DFT results

According to r2SCAN, averaged at 300 K, Cl<sub>2</sub>NbSe<sub>2</sub>Ta in Pmn2<sub>1</sub>, orthorhombic has a mean hole mass of 0.69 mₑ.
According to r2SCAN+rVV10, averaged at 300 K, Cd5Te4Cl2 in R3m has a mean hole mass of 0.85 mₑ.
At the r2SCAN+rVV10, averaged at 300 K level, AgKSe in P4/nmm, tetragonal shows a mean hole mass of 0.89 mₑ.
According to a calculation of effective masses (r2SCAN on HSE06+D3's structure, without spin-orbit coupling), GaLiSe<sub>2</sub> in I4/mcm, tetragonal has a mean hole mass of 0.58 mₑ, a density-of-states mass of the electrons of 0.35 mₑ, an electron mass in the lightest direction of 0.27 mₑ, an electron mass in the heaviest direction of 0.40 mₑ, an electrons' distance to the next band at their edge of 2.07 eV and a density-of-states mass of the holes of 1.72 mₑ.